Simulation summary

With r2SCAN, we obtain for CdCu2SiTeS3 [Cm] a G of 28 GPa and a Young's modulus of elasticity of 74 GPa. With r2SCAN+rVV10, we obtain for Ba3SbAs [P21/c] a G of 13 GPa and a Young's modulus of elasticity of 34 GPa. Calculations on ZnPt4Pd3 [C2/m] with r2SCAN yield a G of 59 GPa and a Young's modulus of elasticity of 164 GPa. Calculations on AlSr2Ge3 [Pnma] with r2SCAN+rVV10 yield a G of 33 GPa and a Young's modulus of elasticity of 82 GPa. With r2SCAN, we obtain for silver diphosphide (AgP2) [P21/c] a G of 29 GPa and a Young's modulus of elasticity of 78 GPa. Calculations on AgSm3N [Imma] with r2SCAN yield a G of 38 GPa and a Young's modulus of elasticity of 99 GPa. Calculations on Al2Ga4O9 [C2/m] with r2SCAN+rVV10 yield a G of 90 GPa and a Young's modulus of elasticity of 234 GPa. With r2SCAN+U+rVV10, we obtain for Mn2As3O6Br [P2/c] a G of 16 GPa and a Young's modulus of elasticity of 41 GPa. With r2SCAN, we obtain for α-Sr2V2O7 [P-1] a G of 25 GPa and a Young's modulus of elasticity of 67 GPa. Calculations on Zn3MgTe4 [P-4m2] with r2SCAN+rVV10 yield a G of 21 GPa and a Young's modulus of elasticity of 54 GPa. With r2SCAN, we obtain for PdBaAs2 [Cmcm] a G of 26 GPa and a Young's modulus of elasticity of 69 GPa. Calculations on Sn3BaO4 [P21/c] with r2SCAN+rVV10 yield a G of 18 GPa and a Young's modulus of elasticity of 45 GPa. Calculations on MoNaN2 [Pbca] with r2SCAN yield a G of 23 GPa and a Young's modulus of elasticity of 62 GPa. With r2SCAN, we obtain for Hf2Mn3Ni [R-3m] a G of 92 GPa and a Young's modulus of elasticity of 218 GPa. With r2SCAN+U+rVV10, we obtain for Mo7SeBr16Cl8 [Cm] a G of 7 GPa and a Young's modulus of elasticity of 17 GPa. With r2SCAN, we obtain for In2BaP2 [P21/m] a G of 29 GPa and a Young's modulus of elasticity of 71 GPa. Calculations on Y3In [P63/mmc] with r2SCAN yield a G of 30 GPa and a Young's modulus of elasticity of 75 GPa. With r2SCAN+U, we obtain for Ti3FeRbO8 [Cm] a G of 53 GPa and a Young's modulus of elasticity of 142 GPa. Calculations on BaSrHfSnO6 [F-43m] with r2SCAN yield a G of 103 GPa and a Young's modulus of elasticity of 257 GPa. With r2SCAN, we obtain for MnHfAs [Pnma] a G of 76 GPa and a Young's modulus of elasticity of 192 GPa. Calculations on Pb2As2Te5 [P-3m1] with r2SCAN+rVV10 yield a G of 25 GPa and a Young's modulus of elasticity of 62 GPa. With LDA, we obtain for CaLa3Te4 [Cmmm] a G of 28 GPa and a Young's modulus of elasticity of 73 GPa. Calculations on K5La4Si4O16F [I-4] with r2SCAN yield a G of 40 GPa and a Young's modulus of elasticity of 105 GPa. Calculations on quaternary Heusler MnCoNiSn [F-43m] with r2SCAN yield a G of 78 GPa and a Young's modulus of elasticity of 201 GPa. Calculations on ZrTaN [P3m1] with r2SCAN yield a G of 123 GPa and a Young's modulus of elasticity of 314 GPa. Calculations on Al3Zr10Sb3 [Fmm2] with r2SCAN yield a G of 59 GPa and a Young's modulus of elasticity of 152 GPa. Calculations on Zn2NI [Pnma] with r2SCAN+rVV10 yield a G of 25 GPa and a Young's modulus of elasticity of 68 GPa. Calculations on In2AuCa6 [P-62m] with r2SCAN yield a G of 15 GPa and a Young's modulus of elasticity of 40 GPa. With PBEsol, we obtain for TaGe [P213] a G of 99 GPa and a Young's modulus of elasticity of 253 GPa. With r2SCAN+rVV10, we obtain for Dy12Ge5S28 [P1] a G of 35 GPa and a Young's modulus of elasticity of 90 GPa. With r2SCAN+rVV10, we obtain for zirconium dodecaboride (ZrB12) [Fm-3m] a G of 219 GPa and a Young's modulus of elasticity of 504 GPa. With r2SCAN+U, we obtain for FeMnSiO5 [Pnnm] a G of 59 GPa and a Young's modulus of elasticity of 151 GPa.